Computed values

C2NbZr (I41/amd)
functional: r²SCAN
density: 7.15 g/cm³
energy above competing phases: 19 meV/atom
cohesive energy: 7.65 eV/atom
states at Fermi level: 0.28 per eV per atom

FeGa3 (P42/mnm)
functional: r2SCAN+rVV10
density: 7.16 g/cm³
energy above competing phases: -20 meV/atom
cohesive energy: 3.61 eV/atom